DFT results

Cs$_{2}$RuZnC$_{6}$N$_{6}$ (Fm-3m, #225) / PBEsol / wavenumber of the lowest-lying optical phonon at the Brillouin zone centre (negative if imaginary): -43.96 1/cm
BaB2GeO6 (R-3), -0.75% uniaxial strain along [0001] / TM / average volume per atom: 11.7 Å3/atom
LuAlCO (R-3m, #166) / PBEsol / Debye characteristic temperature from elastic data: 553.7 K
CuIn$_{2}$SnBi (P3m1, #156) / HSE06 / ΔE$_{f}$: 0.09 eV atom⁻¹